Mn5Cr(PO4)6 (P1, triclinic) by r2SCAN+U -> net magnetic moment 0.03 μB per atom